Simulation summary

Al4SeS3 [P3m1] | PET-OMat-S+D3(BJ) (machine-learned potential) | volume: 22 Å³ per atom
ordered Ga0.5Al0.5P [P3m1, trigonal] | DFT (PBEsol) | volume: 20 Å³ per atom